crystal & symmetry & case & functional & result \\
\hline
FeCoPt4Ni4 & P4mm & (110) facet, 5.6 Å film & DFT (PBEsol) & density of electronic states g(E) within roughly 0.2 eV on either side of the Fermi level 1.410 states/eV per atom; spin polarization ratio near the Fermi energy -45.84 %; largest local spin magnetic moment μ_spin 3.016 Bohr magnetons \\
PdAuSnSb & - & (11-20) film, about 8 Å thick, with Pb for the outermost Sn & optB88-vdW & vacuum work function 4.53 eV \\
Ta4GaTe2Se2S4 & Imm2 & - & r2SCAN meta-GGA & ΔEf -0.93 eV per atom \\
Ti3Pd5 & P4/mmm & substitutional Mg on the Pd site (next to 5 Pd and 5 Ti), 1 in 20 & r2SCAN meta-GGA & density of electronic states g(E) within roughly 0.4 eV on either side of the Fermi level 0.698 states/eV per atom \\